DFT results

compound	symmetry	system	method	result	measured
Fe5Ga	C2/m	(100) surface, 13.8 Å film	PBEsol	magnetic moment per atom 1.91 μB/atom	-
gallium aluminum nitride (Ga₅AlN₆)	Pmm2	germanium at the gallium position (GeGa) (site 1 of 3), site fraction 1/20	PBEsol	energy of substitution 1.94 eV	-
wurtzite-stannite Cu₂CdSiS₄	-	selenium at the silicon position (SeSi), site fraction 1/4	HSE06	computed largest energy gap near the Fermi level 1.677 eV; computed gap between the highest occupied and lowest unoccupied levels 1.677 eV	undoped Cu2CdSiS4 (orthorhombic, Pmn21): band gap = 2.45 eV
TiTa2Nb2	C2/m	(110) surface, 4.3 Å film	HISS	computed energy gap 0.00 eV	-